Calculated properties

crystal & symmetry & method & electron density of states mass [m_e] & effective density of conduction states at 300 K [per cm³] & distance to the next conduction band [eV] & hole mass [m_e] & hole density of states mass [m_e] & effective density of valence states at 300 K [per cm³] \\
\hline
C₁₃H₁₃O₅PW & P-1, No. 2 & r²SCAN+rVV10 & 9.8 & 7.7e+20 & 0.00 & 6.3 & 6.2 & 3.9e+20 \\
La₂SiCl₂ & P-3m1, No. 164 & r²SCAN+rVV10 & 1.1 & 2.7e+19 & 1.66 & 1.7 & 4.6 & 2.5e+20 \\
Ba8In8O19 & Cm & DFT (r2SCAN) & 0.56 & 1e+19 & 0.85 & 8.6 & 6.9 & 4.5e+20 \\
CsLaS₂ & R-3m, No. 166 & r²SCAN+rVV10 & 1.4 & 4e+19 & 1.34 & 1.6 & 5.6 & 3.3e+20 \\